DFT results

Task: estimate the r2SCAN with HSE06 band edges result for interstitial O in orthorhombic LaInO3 (Pnma).
Answer: no. of unpaired e⁻ (charge +2) 0.00, no. of unpaired e⁻ (charge +1) 1, no. of unpaired e⁻ (charge 0) 0.00 and no. of unpaired e⁻ (charge -2) 0.00

Task: estimate the r2SCAN+rVV10 with HSE06 band edges result for the Hg vacancy in Mg$_{2}$HgTe$_{3}$ (Cc) (remark: further charges may be stable).
Answer: no. of unpaired e⁻ (charge +2) 0.00, no. of unpaired e⁻ (charge -1) 1 and no. of unpaired e⁻ (charge -2) 0.00

Task: estimate the r2SCAN with HSE06 band edges result for Zn vacancy in CdZn3S4 (P-43m).
Answer: no. of unpaired e⁻ (charge +2) 0.00, no. of unpaired e⁻ (charge 0) 0.00, no. of unpaired e⁻ (charge -1) 1 and no. of unpaired e⁻ (charge -2) 0.00

Task: estimate the r2SCAN with HSE06 band edges result for a F substitutional on O in epsilon-Ag$_{2}$V$_{4}$O$_{11}$ (Wyck. 4i, x/a = 0.18, y/b = 0, z/c = 0.02) (remark: further charges may be stable).
Answer: no. of unpaired e⁻ (charge +1) 0.00 and no. of unpaired e⁻ (charge 0) 1

Task: estimate the r2SCAN with HSE06 band edges result for the B vacancy in La$_{3}$BO$_{3}$N$_{2}$ (Pnma).
Answer: no. of unpaired e⁻ (charge +3) 0.00, no. of unpaired e⁻ (charge +2) 1, no. of unpaired e⁻ (charge +1) 0.00, no. of unpaired e⁻ (charge 0) 1, no. of unpaired e⁻ (charge -1) 0.00 and no. of unpaired e⁻ (charge -3) 0.00

Q: What does r2SCAN with HSE06 band edges give for a Sn-on-Nb antisite defect in SnNb$_{2}$O$_{6}$ (C2/c) (remark: further charges may be stable)?
A: The no. of unpaired e⁻ (charge 0) is 1 and the no. of unpaired e⁻ (charge -1) is 0.00.

Task: estimate the r2SCAN with HSE06 band edges result for an Al substitutional on Hf in Hf$_{3}$O$_{3}$N$_{2}$ (Cm) (Wyck. 2a, frac. coords. 0.73 0 0.88).
Answer: no. of unpaired e⁻ (charge 0) 1 and no. of unpaired e⁻ (charge -1) 0.00

Task: estimate the r2SCAN with HSE06 band edges result for the S vacancy in Ag$_{2}$MgSiS$_{4}$ (I$\bar{4}$).
Answer: no. of unpaired e⁻ (charge +2) 0.00, no. of unpaired e⁻ (charge 0) 0.00 and no. of unpaired e⁻ (charge -1) 1

Task: estimate the r2SCAN with HSE06 band edges result for interstitial Mo in La$_{6}$MoO$_{12}$ (R$\bar{3}$) (remark: further charges may be stable).
Answer: no. of unpaired e⁻ (charge +6) 0.00, no. of unpaired e⁻ (charge +5) 1, no. of unpaired e⁻ (charge +3) 1 and no. of unpaired e⁻ (charge +2) 2

Task: estimate the r2SCAN with HSE06 band edges result for a Nb substitutional on Si in ordered ZnSiAs$_{1.5}$P$_{0.5}$ (C2).
Answer: no. of unpaired e⁻ (charge +1) 0.00, no. of unpaired e⁻ (charge 0) 1 and no. of unpaired e⁻ (charge -1) 2

Task: estimate the r2SCAN with HSE06 band edges result for interstitial O in Sr$_{2}$In$_{2}$O$_{5}$ (C2/m).
Answer: no. of unpaired e⁻ (charge +1) 1, no. of unpaired e⁻ (charge 0) 0.00, no. of unpaired e⁻ (charge -1) 1 and no. of unpaired e⁻ (charge -2) 0.00

Q: What does r2SCAN with HSE06 band edges give for interstitial O in Ca3WO6 (P21/c) (remark: further charges may be stable)?
A: The no. of unpaired e⁻ (charge +2) is 0.00, the no. of unpaired e⁻ (charge +1) is 1, the no. of unpaired e⁻ (charge 0) is 0.00 and the no. of unpaired e⁻ (charge -2) is 0.00.

Task: estimate the r2SCAN+rVV10 with HSE06 band edges result for La vacancy in LaAs2 (P21/c) (remark: further charges may be stable).
Answer: no. of unpaired e⁻ (charge -2) 1 and no. of unpaired e⁻ (charge -3) 0.00

Task: estimate the r2SCAN with HSE06 band edges result for interstitial Al in monoclinic AlNbO4 (C2/m) (remark: further charges may be stable).
Answer: no. of unpaired e⁻ (charge +3) 0.00, no. of unpaired e⁻ (charge +1) 0.00 and no. of unpaired e⁻ (charge 0) 1

Q: What does r2SCAN with HSE06 band edges give for interstitial Ga in Sr$_{3}$Ga$_{2}$P$_{4}$ (C2/c) (remark: further charges may be stable)?
A: The no. of unpaired e⁻ (charge +3) is 0.00, the no. of unpaired e⁻ (charge +1) is 0.00 and the no. of unpaired e⁻ (charge 0) is 1.

Task: estimate the r2SCAN+rVV10 with HSE06 band edges result for the Te vacancy in InSiTe (R$\bar{3}$m).
Answer: no. of unpaired e⁻ (charge 0) 0.00 and no. of unpaired e⁻ (charge -1) 1

Task: estimate the r2SCAN with HSE06 band edges result for a N substitutional on Si in orthorhombic antiperovskite Ca$_{3}$SiO (Pnma).
Answer: no. of unpaired e⁻ (charge +1) 0.00 and no. of unpaired e⁻ (charge 0) 1

Task: estimate the r2SCAN+rVV10 with HSE06 band edges result for the Al vacancy in CuAlBr$_{4}$ (P$\bar{4}$2c) (remark: further charges may be stable).
Answer: no. of unpaired e⁻ (charge +1) 0.00, no. of unpaired e⁻ (charge -1) 2, no. of unpaired e⁻ (charge -2) 1 and no. of unpaired e⁻ (charge -3) 0.00

Q: What does r2SCAN with HSE06 band edges give for a N-on-B antisite defect in hexagonal Mg$_{3}$BN$_{3}$?
A: The no. of unpaired e⁻ (charge +2) is 0.00, the no. of unpaired e⁻ (charge +1) is 1, the no. of unpaired e⁻ (charge 0) is 0.00 and the no. of unpaired e⁻ (charge -1) is 1.

Q: What does r2SCAN with HSE06 band edges give for F on O's site in Ba2CaWO6 (I4/m) (site 8h at 0.24 0.3 0) (remark: further charges may be stable)?
A: The no. of unpaired e⁻ (charge +1) is 0.00 and the no. of unpaired e⁻ (charge 0) is 1.

Q: What does r2SCAN with HSE06 band edges give for a Si substitutional on vanadium in V$_{2}$O$_{3}$(SeO$_{4}$)$_{2}$ (C2/c)?
A: The no. of unpaired e⁻ (charge +3) is 0.00, the no. of unpaired e⁻ (charge +2) is 1, the no. of unpaired e⁻ (charge +1) is 0.00, the no. of unpaired e⁻ (charge 0) is 1 and the no. of unpaired e⁻ (charge -1) is 0.00.

Q: What does r2SCAN with HSE06 band edges give for a vanadium substitutional on Si in SiP$_{2}$O$_{7}$ (P6$_{3}$/m)?
A: The no. of unpaired e⁻ (charge +1) is 0.00, the no. of unpaired e⁻ (charge 0) is 1, the no. of unpaired e⁻ (charge -1) is 2 and the no. of unpaired e⁻ (charge -2) is 3.

Task: estimate the r2SCAN with HSE06 band edges result for Cr on Ge's site in γ-Ge3N4 (Fd-3m) (site 8a at 0.12 0.12 0.12) (remark: further charges may be stable).
Answer: no. of unpaired e⁻ (charge +2) 0.00, no. of unpaired e⁻ (charge 0) 2, no. of unpaired e⁻ (charge -1) 3 and no. of unpaired e⁻ (charge -2) 4

Task: estimate the r2SCAN with HSE06 band edges result for an Au-on-Sr antisite defect in SrAu$_{2}$O$_{4}$ (I4$_{1}$/a).
Answer: no. of unpaired e⁻ (charge +1) 0.00, no. of unpaired e⁻ (charge 0) 1 and no. of unpaired e⁻ (charge -1) 0.00